hydroxylated (0001) slab of wurtzite ZnO (bridging OH: 5.6 nm⁻²), C atom (in C2H5; bonded to 2 H and C, and to Zn of the surface) of reacted ZnEt2 (split into C2H5Zn (on O) and C2H5 (on Zn)), 0.92 nm⁻² coverage / r²SCAN on r²SCAN+rVV10 geometries (remark: the slab has an unscreened polarization field; other products may be lower) / Bader charge of C (ground state) -0.22 e / Bader charge of C (with the core hole, counting its charge) -1.11 e / adsorbate's gain of Bader electrons with the core hole (which overstates the charge transfer) 0.38
amorphous Ta2O5 surface at a coverage of 4.7 OH per nm², C atom (in C8H19N2Ta; bonded to 2 H, N and C; C-N 1.47 Å, C-C 1.52 Å) of the adsorbed product of the step O-H* + O-Ta(NtBu)(NEt2)2* → (O)2Ta(NtBu)(NEt2)* + HNEt2 (earlier: Ta(NtBu)(NEt2)3 binds at O-H and loses NEt2 as HNEt2), 0.79 nm⁻² coverage / r²SCAN on r²SCAN+rVV10 geometries (remark: one small patch, and a learned potential made the glass; the surface is metastable, as it has a lower form; the product may have lower forms) / Bader charge of C (ground state) 0.42 e / Bader charge of C (with the core hole, counting its charge) -0.75 e / adsorbate's gain of Bader electrons with the core hole (which overstates the charge transfer) 0.13
bare Mo(110), C atom (bonded to 2 C and Si, and to Mo of the surface) of intact adsorbed SiPh(OMe)3, coverage 0.65 per nm² / r²SCAN on r²SCAN+rVV10 geometries / Bader charge of C (ground state) -0.95 e / Bader charge of C (with the core hole, counting its charge) -1.59 e / adsorbate's gain of Bader electrons with the core hole (which overstates the charge transfer) 0.83
bare Cu(111), C atom (bonded to 2 H, O and C; one of 4 alike) of intact adsorbed Si(OEt)4, coverage 0.67 per nm² / r²SCAN on r²SCAN+rVV10 geometries / Bader charge of C (ground state) 0.43 e / Bader charge of C (with the core hole, counting its charge) -0.61 e / adsorbate's gain of Bader electrons with the core hole (which overstates the charge transfer) 0.35 / range of the initial-state C 1s shifts over the like atoms (highest less lowest) 0.36 eV
clean monoclinic HfO2(-111) surface, C atom (bonded to 3 H and N; C-N 1.44 Å; one of 7 alike) of intact adsorbed Sn(NMe2)4, 0.76 nm⁻² coverage / r²SCAN on r²SCAN+rVV10 geometries / Bader charge of C (ground state) 0.45 e / Bader charge of C (with the core hole, counting its charge) -0.71 e / adsorbate's gain of Bader electrons with the core hole (which overstates the charge transfer) 0.12 / range of the initial-state C 1s shifts over the like atoms (highest less lowest) 0.42 eV
fluorinated bixbyite In2O3(111) at a bridging F coverage of 3.4 nm⁻², C atom (in CHO2; bonded to H and 2 O) of reacted HCOOH (split into CHO2 (on In) and H (on O)), 0.56 nm⁻² coverage / r²SCAN on r²SCAN+rVV10 geometries (remark: other products may be lower; less sure, as electrons probably drifted into a level that the hole pulls down) / Bader charge of C (with the core hole, counting its charge) 0.50 e / adsorbate's gain of Bader electrons with the core hole (which overstates the charge transfer) 0.31
α-cristobalite SiO2(101) with 4.9 Q³ silanols/nm², C atom (in C2H6OSSb; bonded to 2 H, O and C) of the adsorbed product of the step O-Sb(OEt)2* + H2S → O-Sb(OEt)(SH)* + EtOH (earlier: Sb(OEt)3 binds at O-H and loses OEt as EtOH), 0.61 nm⁻² coverage / r²SCAN on r²SCAN+rVV10 geometries (remark: the product may have lower forms; less sure, as electrons probably drifted into a level that the hole pulls down) / Bader charge of C (with the core hole, counting its charge) -0.56 e / adsorbate's gain of Bader electrons with the core hole (which overstates the charge transfer) 0.10
clean (111) surface of Cu2O, C atom (in C8H21N2Si; bonded to 3 H and C; one of 4 alike) of reacted SiH2(NEt2)2 (split into C8H21N2Si (on Cu and O) and H (on Cu)), 0.81 nm⁻² coverage / r²SCAN on r²SCAN+rVV10 geometries (remark: another termination may be more stable; the surface is metastable, as it has a lower form; includes a rearrangement of the slab; other products may be lower) / Bader charge of C (ground state) 0.00 e / Bader charge of C (with the core hole, counting its charge) -1.10 e / adsorbate's gain of Bader electrons with the core hole (which overstates the charge transfer) 0.14 / range of the initial-state C 1s shifts over the like atoms (highest less lowest) 0.31 eV
0.25 ML O(fcc)/Pt(111)-(2×2), C atom (in C9H9O3Ru; bonded to O and Ru) of the adsorbed product of the step Ru(dmbd)(CO)3 → C9H9O3Ru* + H* (Ru(dmbd)(CO)3 dissociates at a C-H bond of one of the diene's methyls; dmbd = 2,3-dimethylbutadiene), 0.94 nm⁻² coverage / r²SCAN on r²SCAN+rVV10 geometries (remark: the program warned about the relaxation's electronic state; the product may have lower forms) / Bader charge of C (ground state) 1.05 e / Bader charge of C (with the core hole, counting its charge) 0.40 e / adsorbate's gain of Bader electrons with the core hole (which overstates the charge transfer) 0.88
bare Ge(100) p(2×2) surface with tilted dimers, C atom (bonded to 3 H and N; one of 8 alike) of intact adsorbed Sn(NMe2)4, 0.78 nm⁻² coverage / r²SCAN on r²SCAN+rVV10 geometries (remark: at best metastable, as a reacted form is lower; less sure, as electrons probably drifted into a level that the hole pulls down) / Bader charge of C (with the core hole, counting its charge) -0.76 e / adsorbate's gain of Bader electrons with the core hole (which overstates the charge transfer) 0.35
clean, symmetrically dimerized (2×1) diamond(100) surface, C atom (in C4H12NSi; bonded to 3 H and N; one of 2 alike) of reacted SiMe3(NMe2) (split into C4H12NSi (on C) and CH3 (on C)), 0.99 nm⁻² coverage / r²SCAN on r²SCAN+rVV10 geometries (remark: other products may be lower) / Bader charge of C (ground state) 0.32 e / Bader charge of C (with the core hole, counting its charge) -0.79 e / adsorbate's gain of Bader electrons with the core hole (which overstates the charge transfer) 0.23 / range of the initial-state C 1s shifts over the like atoms (highest less lowest) 0.08 eV
surface-hydroxylated (0001) α-Al2O3 (areal density of bridging OH = 15.3 nm⁻²), C atom (in C2CoO2; bonded to O and Co; one of 2 alike) of the adsorbed product of the step O-H* + CoCp(CO)2 → O-Co(CO)2* + CpH, 0.73 nm⁻² coverage / r²SCAN on r²SCAN+rVV10 geometries (remark: the product may have lower forms) / Bader charge of C (ground state) 0.96 e / range of the initial-state C 1s shifts over the like atoms (highest less lowest) 0.19 eV